Mg3As2I12 (space group P622), (10-12) facet by DFT-r2SCAN (remark: may be polar) → E_surf 0.06 J m-2